unsupported (110) nanosheet comprising 8 cationic layers of m-Hf0.5Zr0.5O2 (P21/c), cations ordered in alternating Hf and Zr planes, 3 HCl per surface, in-plane cell area 38 Å²
functional: r2SCAN+rVV10
remark: not checked against measurements; sensitive to the arrangement of H
deviation of the cation interplanar spacing d_1,2 from its bulk value (planes indexed from the higher-vacuum-level surface): 6.5 %
deviation of the cation interplanar spacing d_2,3 from its bulk value (planes indexed from the higher-vacuum-level surface): -3.2 %
deviation of the cation interplanar spacing d_3,4 from its bulk value (planes indexed from the higher-vacuum-level surface): 3.2 %
deviation of the cation interplanar spacing d_4,5 from its bulk value (planes indexed from the higher-vacuum-level surface): -1.6 %
deviation of the cation interplanar spacing d_5,6 from its bulk value (planes indexed from the higher-vacuum-level surface): 3.2 %
deviation of the cation interplanar spacing d_6,7 from its bulk value (planes indexed from the higher-vacuum-level surface): -3.2 %